Computed values

compound; system; functional; remark; result
α-cristobalite SiO2(101) with 4.9 single silanols per nm²; "reaction O-AlEt2* + H2O2 → O-AlEt(OOH)* + C2H6 (co-reactant's ligand exchange; following O-H* + AlEt3 → O-AlEt2* + C2H6; the grafted Al is bonded to one O and one OH of the surface), 1.63 nm² cell"; rev-vdW-DF2//r²SCAN+rVV10; "not checked against measurements; includes a rearrangement of the surface"; E_ads before reaction (negative = bound) -0.87 eV
slab of Si(111) whose top-layer atoms are each capped with one H; "etch step (*Si)SiBr3 + HBr(g) → *SiH + SiBr4(g) (HBr breaking the last Si-Si back bond; once the site has reacted with 2 HBr), 1.15 nm² cell"; r²SCAN+rVV10; not checked against measurements; E_ads of the reactant (negative if bound) -0.21 eV
adatom-reconstructed clean Ge(111)-2×2; "reaction In(CH3)3(g) → In(CH3)2* + CH3* (dissociative adsorption; In(CH3)2 goes to the Ge rest atom and CH3 to the Ge adatom) at an adatom and the nearest rest atom (bare Ge and bare Ge), 1.66 nm² cell"; rev-vdW-DF2//r²SCAN+rVV10; not checked against measurements; "reactant adsorption energy (negative if bound) -0.76 eV; ΔE_rxn from the separated reactants to the product -1.40 eV"